DFT results

CaCu4SbAs (Cmmm) (at 12 GPa) was studied in DFT-HSE06, where its density of states within about 0.4 eV of the Fermi level equals 0.128 states/eV per atom.
La₁₂PdAuIn₄ (P6̄2m) (-2.25% biaxial strain in the (0001) plane, other dimensions held) was studied in DFT-r2SCAN, where its density of states within about 0.4 eV of the Fermi level equals 1.101 states/eV per atom, its energy relative to the unstrained cell equals 10.27 meV/atom and its mean in-plane stress, positive in tension equals -2.423 GPa.
Within DFT-PBEsol, TiPdGe (Pnma) (+0.5% uniaxial strain along [001]) (remark: doubtful: the average over energy may be far from the value at the Fermi level itself, and can even change the other way) is found to have a density of states within about 0.4 eV of the Fermi level of 0.473 states/eV per atom.
Within rev-vdW-DF2, VSn₂PtTe₈ (P3m1) is found to have a density of states within about 0.4 eV of the Fermi level of 0.635 states/eV per atom, a spin polarisation near the Fermi level of 31.49 % and a largest spin moment on one atom of 1.763 μB.
Within MS-B86bl, MnNi₂As (P4/mmm) (-1.6% biaxial strain in the (001) plane) is found to have a density of states within about 0.4 eV of the Fermi level of 0.490 states/eV per atom, a spin polarisation near the Fermi level of -5.44 % and a largest spin moment on one atom of 3.201 μB.
Within DFT-PBEsol, Hf₄Ag₃Au₅ (I4mm) (on the lattice of Ti4Ag3Au5) is found to have a density of states within about 0.4 eV of the Fermi level of 0.385 states/eV per atom.
V2Pt2Se7Te (P3m1) (no spin) was studied in rVV10, where its density of states within about 0.4 eV of the Fermi level equals 0.661 states/eV per atom and its energy relative to the ferromagnetic start equals 169.0 meV per V atom.
Zr₃Ni₄Si₃Ge (Imm2) was studied in DFT-PBEsol, where its density of states within about 0.4 eV of the Fermi level equals 0.410 states/eV per atom.
Ti2NbCu12 (I4/m) (at 15 GPa) was studied in v2-sregTM, where its density of states within about 0.4 eV of the Fermi level equals 0.523 states/eV per atom.
V₁₂PbAs₃ (Fm3̄) was studied in DFT-PBEsol, where its density of states within about 0.4 eV of the Fermi level equals 0.893 states/eV per atom.
Within DFT-r2SCAN, Os₂Ni₉As (P4/mmm) is found to have a density of states within about 0.4 eV of the Fermi level of 1.443 states/eV per atom.
Sn₅Ge₁₀Pb (P3m1) (+2% biaxial strain in the (0001) plane, other dimensions held) was studied in DFT-r2SCAN, where its density of states within about 0.4 eV of the Fermi level equals 0.103 states/eV per atom and its mean in-plane stress, positive in tension equals 2.405 GPa.
Within DFT-HSE06, ordered Zr₀.₇₅Hf₀.₂₅Se₀.₅Te₁.₅ (P2/m) (+1.2% biaxial strain in the (010) plane) is found to have a density of states within about 0.4 eV of the Fermi level of 0.113 states/eV per atom.
ScGe₃BiTe₆ (R3m) was studied in rev-vdW-DF2 (remark: doubtful: the average over energy may be far from the value at the Fermi level itself, and can even change the other way), where its density of states within about 0.4 eV of the Fermi level equals 0.352 states/eV per atom.
Within DFT-r2SCAN, Fe₂Pd₇ (Fmmm) (spins alternating (110) planes) is found to have a density of states within about 0.4 eV of the Fermi level of 0.757 states/eV per atom and a largest spin moment on one atom of 3.503 μB.
Within r2SCAN+rVV10, VSn₃S₂Se₆ (P3m1) is found to have a density of states within about 0.4 eV of the Fermi level of 0.255 states/eV per atom, a spin polarisation near the Fermi level of 71.18 % and a largest spin moment on one atom of 1.580 μB.
Within DFT-PBEsol, ScAgIn₂ (Pm3̄m) is found to have a density of states within about 0.4 eV of the Fermi level of 0.543 states/eV per atom and an energy relative to the Fm-3m order of -3.147 meV/atom.
Ca₂Cu₂BiSb (P4̄m2) was studied in DFT-PBEsol, where its density of states within about 0.4 eV of the Fermi level equals 0.076 states/eV per atom, its shear modulus (Hill average) equals 36.59 GPa, its Young's modulus (Hill average) equals 90.89 GPa, its elastic constant C11 equals 105.5 GPa, its elastic constant C12 equals 40.45 GPa and its elastic constant C13 equals 29.87 GPa.
BaTa₃O₈ (C2/m) was studied in DFT-PBEsol, where its density of states within about 0.4 eV of the Fermi level equals 0.380 states/eV per atom.
Within DFT-HSE06, V₅W₃Pd₄ (Imm2) (remark: doubtful: the average over energy may be far from the value at the Fermi level itself, and can even change the other way) is found to have a density of states within about 0.4 eV of the Fermi level of 0.517 states/eV per atom.
Pd3Ni4 (Imm2) (no spin) was studied in DFT-HSE06, where its density of states within about 0.4 eV of the Fermi level equals 0.985 states/eV per atom.
Within r2SCAN+SOC, ordered Mg₀.₅Cd₁.₅TaPd₉ (I4mm) is found to have a density of states within about 0.4 eV of the Fermi level of 0.639 states/eV per atom.
Within DFT-r2SCAN, Pd₇Ni (Fm3̄m) (spins ferromagnetic) is found to have a density of states within about 0.4 eV of the Fermi level of 1.407 states/eV per atom, a spin polarisation near the Fermi level of -47.51 % and a largest spin moment on one atom of 1.074 μB.
Within r2SCAN+rVV10, TiW (Cmmm) is found to have a density of states within about 0.4 eV of the Fermi level of 1.211 states/eV per atom.